DFT results

Crystal & Symmetry & Functional & Field gradient Vzz (Y) [×10²¹ V/m²] & Field gradient's asymmetry (Y) & Field gradient Vzz (Sc) [×10²¹ V/m²] & Field gradient's asymmetry (Sc) & Quadrupole coupling size (Sc) [MHz] & Highest NQR line (Sc) [MHz] \\
\hline
YScCTe & P63mc & DFT (r2SCAN) & 2.08 & 0.00 & 0.49 & 0.00 & 2.61 & 0.559 \\